Calculated properties

Compound, Space group, Case, Method, Remark, Result
gaseous PMe2Ph, -, -, PBE0-D3(BJ), -, "shortest centre–ligand P–C bond length 1.829 Å; r_max(P–C), central atom to ligand 1.843 Å; IAO partial charge of the central P atom 0.57 e; Q_Bader of the central P 1.58 e"
zinc-blende GaAs, F-43m, "Bi on As's site, neutral, 1e20 defects/cm³", PBEsol (partly with r2SCAN force constants) + T-matrix and Boltzmann transport, the same calculation in r2SCAN missed its lab check, mean phonon scattering rate at 0.5 THz due solely to defect-induced IFC changes 0.0064 ns⁻¹; mean phonon scattering rate at 1 THz due solely to defect-induced IFC changes 0.15 ns⁻¹; mean phonon scattering rate at 1.5 THz due solely to defect-induced IFC changes 2.9 ns⁻¹; mean phonon scattering rate at 2 THz due solely to defect-induced IFC changes 43 ns⁻¹; mean phonon scattering rate at 3 THz due solely to defect-induced IFC changes 27 ns⁻¹; mean phonon scattering rate at 4 THz due solely to defect-induced IFC changes 0.76 ns⁻¹